Simulation summary

Compound & Symmetry & System & Theory & Ru isomer shift δ (vs. Ru metal) [mm/s] & Quadrupolar coupling constant at the Ru nucleus [mm/s] & Main component V$_{zz}$ of the EFG tensor at Ru [×10²¹ V/m²] & Asymmetry parameter of the electric field gradient at Ru \\
\hline
Zr$_3$RuCu$_2$ & #123 & 99Ru Mössbauer spectrum & DFT (r2SCAN) & -0.01 & -0.13 & -1.62 & 0.00 \\